formula & symmetry & system & lab value & method & calculated band-gap energy [eV] \\
\hline
monoclinic Be4NaP3 & C2/m & - & - & HSE06 hybrid DFT & 1.2 \\
Rh3Sn4 & R-3m & - & - & r²SCAN+rVV10 & 0.0 \\
orthorhombic RhLaSi2 & Cmcm & - & band gap = 0 eV (oC16 (CeNiSi2 type), a metal, no gap) & HSE06 hybrid DFT & 0.0 \\
monoclinic Bi3Ca2 & C2/m & (100) surface plane, 12.0 Å thick & - & HSE06 hybrid DFT & 0.0 \\
orthorhombic ZnBeTe2 & Pmc21 & (010) surface plane, 7.1 Å thick & - & DFT (PBEsol) & 2.0 \\
triclinic ordered ReS0.5SeTe0.5 & P-1 & - & - & HISS & 1.6 \\
monoclinic HgZrS2 & C2/c & (100) surface plane, 12.4 Å thick & - & DFT (PBEsol) & 0.0 \\
Ag5BiTe6 & C2/m & (010) surface, 6.2 Å film & - & HSE06 hybrid DFT & 0.0 \\
IrNiSe4 & C2/m & sheet, 2 layers & - & HSE06+D3(BJ) & 0.0 \\
tetragonal Ni4Ir & I4/m & - & - & HSE06 hybrid DFT & 0.0 \\
FePt2Au & - & (11-20) film, about 8 Å thick & - & HSE06 hybrid DFT & 0.0 \\
TiCo6Al5 & Cmmm & - & - & HSE12 & 0.0 \\
tetragonal Zn2WTi5 & I4/mmm & (100) surface plane, 9.0 Å thick & - & DFT (PBEsol) & 0.0 \\
orthorhombic SnAu5Y6 & Cmmm & (010) surface plane, 22.8 Å thick & - & HISS & 0.0 \\
hexagonal PbFrCO3F & P-6m2 & - & - & DFT-LDA & 3.2 \\
Pt2NiAl4 & R-3m & (10-10) surface, 6.0 Å film & - & HISS & 0.0 \\